First-principles data

| crystal | space group | functional | mean atoms-in-molecules (AIM) charge on C [e] | mean atoms-in-molecules (AIM) charge on H [e] | mean atoms-in-molecules (AIM) charge on O [e] |
|---|---|---|---|---|---|
| C38H38O2 | P-1 | r2SCAN+rVV10 | 0.03 | 0.03 | -1.17 |